DFT results

Calculations on a ferroelectric o-phase (Pca21) ZrO2 (111) layer between two grounded W-terminated WN (0001) contacts (6 cation planes thick, NiAs-type WN strained to fit the film, abrupt single-domain model, polarization counted from cubic fluorite, at the interface that the polarization points toward) with r2SCAN+rVV10 (remark: not checked against measurements) yield an areal density of contacts from the film's O to the electrode's W of 10.9 per nm², a shortest length of contacts from the film's O to the electrode's W of 2.02 Å, a mean length of contacts from the film's O to the electrode's W of 2.15 Å, an areal density of contacts from the film's Zr to the electrode's W of 32.8 per nm², a shortest length of contacts from the film's Zr to the electrode's W of 2.90 Å and a mean length of contacts from the film's Zr to the electrode's W of 3.37 Å.